Computed values

formula, space group, theory, remark, result
K2GaF5, "P4/mmm, #123", optB88-vdW, doubtful, harmonic mean of the directional hole effective masses 3.765 m_e
TiSiO4, "I-4m2, #119", PBEsol, doubtful, harmonic mean of the directional hole effective masses 4.005 m_e
RbInGeBr6, "P312, #149", LAK, doubtful: it relaxed to a cell whose proportions differ from the given one's by over 8%, harmonic mean of the directional hole effective masses 4.216 m_e
K2Zn2STe2, "C2/m, #12", r²SCAN, -, harmonic mean of the directional hole effective masses 0.509 m_e; maximum zone-centre phonon frequency ω_max of the modelled cell 356.0 cm^-1
Ca2PbS3, "P-3m1, #164", MS1, -, harmonic mean of the directional hole effective masses 0.459 m_e
AlGa3Te6, P1, r²SCAN, -, harmonic mean of the directional hole effective masses 0.410 m_e
In2MnCdF6, "Fm-3m, #225", OFR2, not the ground state; doubtful, harmonic mean of the directional hole effective masses 1.889 m_e
Li2SnI6, "R-3, #148", rev-vdW-DF2, doubtful, harmonic mean of the directional hole effective masses 0.818 m_e